DFT results

SiO$_{2}$(101) (α-cristobalite, 4.9 single silanols/nm²), band of the bend of OH bonded to Si (mixed with the motion of the slab's own bonds; Si-O stretch of OH bonded to Si; the higher in wavenumber of 2 such; 5 modes per cell) at the reacting site before the step O-H* + MoOCl4 → O-MoOCl3* + HCl, 1.6 nm² cell by rev-vdW-DF2 (remark: such values missed their lab check in r2SCAN+rVV10) → intensity-weighted centroid of the harmonic frequencies 961 1/cm